Computed values

Calculations on the band of the O-H stretch of hydrogen-bonded OH bonded to Hf (one mode per cell) at the reacting site after the step O-Hf(C5H5)(NMe2)(OH)* + H2O → O-Hf(C5H5)(OH)2* + HNMe2 (earlier: HfCp(NMe2)3 binds at O-H and loses NMe2 as HNMe2, then H2O replaces the grafted group's NMe2 with OH, releasing HNMe2) on α-cristobalite SiO2(101) surface with 4.9 single silanol groups per nm² (1.6 nm² cell) with PBEsol (remark: such values missed their lab check in r2SCAN+rVV10; the product may have lower forms) yield a harmonic frequency ω of 3403 cm⁻¹.